First-principles data

Compound & Space group & Theory & Net moment [μB/atom] \\
\hline
Gd$_{3}$AlO & P$\bar{4}$m2 & r2SCAN+SOC & 0.00 \\